Calculations on Ca3Pd4As4 (space group Pmmm) with r²SCAN yield a calculated band-gap energy of 0.00 eV.
Calculations on Bi2CdF12 (space group P-1) with HSE yield a calculated band-gap energy of 4.49 eV.
Calculations on Sr7Nb6O21 (space group R-3) with HSE yield a calculated band-gap energy of 0.00 eV.
Calculations on Ta3NbS8 (space group R-3m) with HSE yield a calculated band-gap energy of 0.00 eV.
With r²SCAN, we obtain for CaFeIrC2 (space group Cm) a calculated band-gap energy of 0.00 eV.
Calculations on Cu3Mg3(AsO4)4 (space group P21/c) with r²SCAN+U yield a calculated band-gap energy of 2.03 eV.
With GW (G₀W₀@r²SCAN), we obtain for W2Se3S (space group P-6m2) a calculated band-gap energy of 0.97 eV.
With HSE, we obtain for AcNiH4 (space group P21/m) a calculated band-gap energy of 1.45 eV.
Calculations on Ra3PbS4 (space group Pmmm) with HSE yield a calculated band-gap energy of 2.73 eV.
With HSE, we obtain for Fr2AgAlF6 (space group Fm-3m) a calculated band-gap energy of 5.53 eV.
Calculations on K3RuCl2F6 (space group P-3m1) with HSE yield a calculated band-gap energy of 2.09 eV.
Calculations on Y4MgRu2Ag (space group R-3m) with r²SCAN yield a calculated band-gap energy of 0.00 eV.